Simulation summary

1. EuCuAs in P6_3/mmc, no. 194, (10-12)-oriented surface, CuAs-terminated, with 2 Eu beneath: DFT-r2SCAN sphere-integrated magnetisation of the outermost europium atoms 6.84 μB
2. beta-Si3N4 in P63/m, O on N's site next to interstitial H: DFT-HSE06 (remark: the host may rearrange around O_N–H_i(0)) Eb (O_N• + H_i′ → (O_N-H_i)×, positive if bound) 2.62 eV
3. spinel ZnGa2O4 in Fd-3m, Si on Ga's site: DFT-HSE06 (0/+1) charge transition level above the VBM 4.37 eV, (0/+1) charge transition level below the CBM 0.03 eV
4. La5Pd2O12 in C2/m, no. 12, (11-2)-oriented surface, O-terminated, with PdO4, O and 5 La beneath: DFT-r2SCAN half the trace of the surface stress tensor (tensile positive) 0.9 N/m
5. ordered Hf0.5Ti0.5O2 in I4_1/a, no. 88, Nb incorporated on the Hf sublattice: r2SCAN with HSE06 band edges (remark: further charges may be stable) unpaired electron number in the q = +1 state 0.00, unpaired electron number in the q = 0 state 1
6. SmZnSn in P6_3/mmc, no. 194, (0001)-oriented surface, Sm-terminated, with Zn beneath: DFT-r2SCAN vacuum work function 3.0 eV
7. bixbyite indium(III) oxide in Ia-3, no. 206, C incorporated on the O sublattice neighboring a F interstitial: DFT-HSE06 (remark: C_O–F_i(+3) can rearrange into a lower defect; C_O–F_i(+3) may not be converged; the host may rearrange around C_O(+4); F_i can rearrange into a lower defect) Eb (C_O•••• + F_i′ → (C_O-F_i)•••, positive if bound) 1.27 eV
8. La2GeI2 in P-3m1, no. 164: r2SCAN+rVV10 monolayer IP 5.07 eV, monolayer electron affinity χ 4.45 eV, single-layer thickness (outermost atoms, center to center) 7.49 Å, relaxation strain of the exfoliated layer 0.0 %, centre-to-centre layer separation in the crystal 10.88 Å, nearest atom-pair distance across the interlayer gap 4.27 Å
9. BaCu6Ge2S8 in Pbcm, no. 57, H interstitial, at the defect's most favorable μ limit: r2SCAN with HSE06 band edges E_form (EF at midgap) 1.82 eV
10. half-Heusler DyPtSb, Se incorporated on the Sb sublattice, at the defect's most favorable μ limit: r2SCAN with HSE06 band edges E_form (EF at midgap) 1.68 eV
11. Al2Te5 in C2/m, no. 12, (001)-oriented surface, terminated by a half layer of Te, with Te and AlTe beneath, from the bulk band edges: r2SCAN+rVV10 IP 5.1 eV
12. A-site-ordered perovskite BaLaCo2O6 in P4/mmm, no. 123, Ba/La site exchange, charge: 0: r2SCAN+U formation energy of a close antisite pair 0.56 eV